| formula | case | theory | remark | result |
|---|---|---|---|---|
| methyl-terminated OSG (SiCOH) with Me/Si = 1.0 (Si22C22O33H66 cell) | reaction Si-CH3 + H2S → Si-SH + CH4 of one molecule with one Si-CH3 bond, on average for 3 bonds taken as representative | rev-vdW-DF2 on r2SCAN+rVV10 geometries | the same calculation in r2SCAN+rVV10 missed its lab check on reaction energies; the glass is a bond-switching model | reaction energy E_rxn (w.r.t. the isolated molecule and bare glass, by-product outgassed, negative if downhill) -0.65 eV |
| amorphous In-Ga oxide (In:Ga = 1:2) | O atom (bonded to 1 In and 2 Ga; 3.63 Å from the defect) at an O vacancy holding two H (charge +2; as one H on metal and a hydroxyl; the missing O was bonded to 3 Ga; nearest metals Ga at 2.0 Å, Ga at 2.1 Å, Ga at 2.3 Å, Ga at 2.8 Å and Ga at 3.1 Å) | r2SCAN | not checked against measurements; a learned potential made the glass; without the cell's charged background, about 0.2 eV higher per unit of positive charge; with the core hole its sign may differ | O 1s XPS binding energy shift (initial-state approximation) referenced to the mean of all O sites in the defect-free film -0.26 eV; initial-state ΔBE(O 1s) vs. the same atom without the defect 0.06 eV |
| solid Al2(C7H17N2O)2(Me)4 (C7H17N2O has SMILES CN(C)CC([O-])CN(C)C) | molecular crystal, P-1 symmetry, 1 formula unit per primitive cell, putative structure isotypic with the In analogue, ordered stand-in for a disordered structure | r2SCAN+rVV10//rev-vdW-DF2 | the same calculation in rev-vdW-DF2 missed its lab check on differences between like compounds; melting and decomposition are ignored | log10 VP (Pa, 25 °C) -4.9; log10 VP (Pa, 75 °C) -1.5; log10 VP (Pa, 125 °C) 1.0; log10 VP (Pa, 175 °C) 3.0; sublimation temperature at 1 Torr vapor pressure 424 K |
| bare monoclinic HfO2(-111) | band of the antisymmetric N-C stretch of CH3 bonded to N (mixed with the rock of CH3 bonded to N; the lower in wavenumber of 2 such; one mode per cell) at the reacting site after the step SiMe2(NMe2)2 → SiMe2(NMe2)* + NMe2*, 1.3 nm² cell | rev-vdW-DF2 | not checked against measurements; the product may have lower forms | infrared intensity per cell for polarization perpendicular to the surface 0.0 km/mol |